[optB88-vdW] (110) Nb8In surface (No. 139), 13.9 Å film (remark: doubtful: it includes the strain energy of another functional's geometry): surface energy per unit area = 2.59 J m-2